{"compound": "NaSrCa2Nb4O12", "space_group": "Pmmn", "method": "r2SCAN, for the best-conducting or the mean polarisation", "lowest plasmon energy for the electric field along the most conductive direction or averaged over directions [eV]": 2.00}
{"compound": "Y3Mg4In7Sn4N18", "space_group": "P3", "method": "DFT (r2SCAN)", "formation energy from the elements [eV/atom]": -0.53}
{"compound": "PbCs₄Si₃", "space_group": "P4̄3n", "method": "hybrid DFT (HSE06)", "mean atomic volume [Å3/atom]": 42.8}
{"compound": "Al₄GaAs₅", "space_group": "R3m", "system": "(112̄0)-oriented surface", "method": "DFT (r2SCAN)", "surface energy γ [J m⁻²]": 0.83}
{"compound": "BiTlGe₂Te₆", "space_group": "R3", "method": "r2SCAN+rVV10", "theoretical band gap [eV]": 0.18}
{"compound": "Al₃Y₆LiSe₁₄", "space_group": "P3", "method": "GLLB-SC", "theoretical offset of the lowest direct bandgap above the fundamental bandgap with the GLLB-SC functional [eV]": 0.18}
{"compound": "Nb₂Sr₂O₇", "space_group": "Ima2", "method": "DFT (r2SCAN)", "total magnetic moment per atom [Bohr magnetons per atom]": 0.00}
{"compound": "NbHfONS₂", "space_group": "P2₁", "method": "HSE06, on the structure from r2SCAN+rVV10, of the electrons alone, at long wavelengths", "HSE06-calculated refractive-index anisotropy Δn": 0.170, "n_HSE06": 2.942}